Calculated properties

| crystal | symmetry | functional | net magnetic moment μ [μB/atom] |
|---|---|---|---|
| TlOCN | No. 46 | DFT-PBE | 0.0 |
| Ta-Ni-Be compound TaNi<sub>2</sub>Be<sub>3</sub> | No. 191 | DFT-r2SCAN | 0.0 |
| La<sub>9</sub>Rh<sub>2</sub>Si<sub>2</sub>P<sub>7</sub> | No. 139 | DFT-r2SCAN | 0.0 |
| silver gold iodide AgAuI<sub>4</sub> | No. 14 | optB86b-vdW | 0.0 |
| calcium cobalt ruthenium boride Ca<sub>2</sub>Co<sub>3</sub>Ru<sub>3</sub>B<sub>4</sub> | No. 44 | DFT-r2SCAN | 0.1 |
| Mn-Rh-Bi compound Mn<sub>3</sub>Rh<sub>4</sub>Bi | No. 139 | r2SCAN+rVV10 | 1.8 |
| ZnGaBS4 | I-4 | HSEsol | 0.0 |
| lithium manganese nitride Li<sub>5</sub>Mn<sub>6</sub>N<sub>6</sub> | No. 25 | DFT-r2SCAN | 0.0 |